DFT results

[HSE06+BSE] ZrSe2 [R-3m], 2D form, 1L nanosheet: binding energy of the lowest direct exciton = 0.464 eV, energy of the lowest bright exciton = 1.363 eV
[DFT (PBEsol)] Sr3GeO5 [I4/mcm], substitutional Sn on the Ge site (SnGe), 1 out of 4: substitution energy = 2.22 eV
[HSE06 hybrid DFT] Y2PtSi [P21/m], (001) surface, 21.9 Å film: calculated band gap = 0.00 eV
[rev-vdW-DF2] CaPdRuGe2 [I-4m2]: density of states within about 0.4 eV of the Fermi level = 0.418 states/eV per atom